Formula  Case  Method  Remark  Result
w-AlN  V_N-Li_Al complex, charge -2, spin 1/2, about Cs symmetry, nucleus: Al with 3 N at 1.92 to 1.96 Å, 2.99 Å from the atom with the most spin, mean of 2 alike  HSE06 hybrid DFT  the sign means little, as η is near 1  ²⁷Al C_Q -4.88 MHz; EFG asymmetry (V_xx − V_yy)/V_zz 0.97
α-Al₂O₃  Wᵢ center, charge +2, spin 1, about S6 symmetry, nucleus: Al with 6 O at 1.78 to 2.18 Å, 2.31 Å from the atom with the most spin, mean of 2 alike  DD-PBE0 on HSE06 geometries  -  ²⁷Al C_Q -8.87 MHz; N↑ − N↓ in the atom's Voronoi cell 0.004 electrons